HSE06 on r2SCAN+rVV10 geometries gives non-polar orthorhombic (Pbcn) HfO2 with Ce on 12.5% of the cation sites, with the dopants filling adjacent cation planes in turn, normal to the polar phase's a axis (stress-free, Hf28Ce4O64 cell) (remark: not checked against measurements) a highest filled level relative to the polar Pca21 phase's (aligned at the anions) of -0.34 eV and a lowest empty level relative to the polar Pca21 phase's (aligned at the anions) of -0.01 eV.

HSE06 on r2SCAN+rVV10 geometries gives Mn-doped monoclinic ZrO2 (P21/c) with Mn on 9.38% of cation sites and charge-compensating vacancies on 4.69% of O sites (fully relaxed, single Zr29Mn3O61 SQS) (remark: not checked against measurements; a more distorted form of the stress-free polar phase is lower) a highest filled level relative to the polar Pca21 phase's (aligned at the anions) of -0.02 eV and a lowest empty level relative to the polar Pca21 phase's (aligned at the anions) of -0.25 eV.

HSE06 on r2SCAN+rVV10 geometries predicts that antipolar orthorhombic Pbca HfO2 with a zirconium cation fraction of 75% (fully relaxed, single Zr24Hf8O64 SQS) (remark: not checked against measurements) has a highest filled level relative to the polar Pca21 phase's (aligned at the anions) of -0.12 eV and a lowest empty level relative to the polar Pca21 phase's (aligned at the anions) of -0.18 eV.

HSE06 on r2SCAN+rVV10 geometries predicts that tellurium-doped tetragonal-phase Hf0.5Zr0.5O2 (P42/nmc), doping level 3.12% of cation sites (fully relaxed, single Zr16Hf15TeO64 SQS) (remark: not checked against measurements) has a highest filled level relative to the polar Pca21 phase's (aligned at the anions) of -0.07 eV and a lowest empty level relative to the polar Pca21 phase's (aligned at the anions) of 0.17 eV.

HSE06 on r2SCAN+rVV10 geometries predicts that antipolar Pbca HfO2 co-doped with 12.5% Al and 6.25% Ti on the cation sublattice and charge-compensated by 3.12% vacancies on the O sublattice (fully relaxed, single Hf26Al4Ti2O62 SQS) (remark: not checked against measurements; the polar phase is strongly distorted) has a highest filled level relative to the polar Pca21 phase's (aligned at the anions) of -0.02 eV and a lowest empty level relative to the polar Pca21 phase's (aligned at the anions) of -0.11 eV.

HSE06 on r2SCAN+rVV10 geometries gives monoclinic Hf0.5Zr0.5O2 of space group P21/c doped with La (12.5% of cation sites) and Ce (6.25% of cation sites), compensated by vacancies on 3.12% of O sites (fully relaxed, single Hf13Zr13La4Ce2O62 SQS) (remark: not checked against measurements; the polar phase is strongly distorted) a highest filled level relative to the polar Pca21 phase's (aligned at the anions) of -0.12 eV and a lowest empty level relative to the polar Pca21 phase's (aligned at the anions) of 0.25 eV.

HSE06 on r2SCAN+rVV10 geometries gives tetragonal (P42/nmc) Hf0.5Zr0.5O2 with Ti on 12.5% of the cation sites (stress-free, one quasi-random Hf14Zr14Ti4O64 cell) (remark: not checked against measurements; the tetragonal cell is distorted, and is tetragonal only on average) a highest filled level relative to the polar Pca21 phase's (aligned at the anions) of -0.11 eV and a lowest empty level relative to the polar Pca21 phase's (aligned at the anions) of 0.15 eV.

HSE06 on r2SCAN+rVV10 geometries gives non-polar orthorhombic (Pbcn) HfO2 with Al on 6.25% of the cation sites, compensating vacancies on 1.56% of the O sites and uncompensated vacancies on 1.56% of the O sites (fully relaxed, single Hf30Al2O62 SQS) (remark: not checked against measurements) a highest filled level relative to the polar Pca21 phase's (aligned at the anions) of -0.24 eV and a lowest empty level relative to the polar Pca21 phase's (aligned at the anions) of -0.12 eV.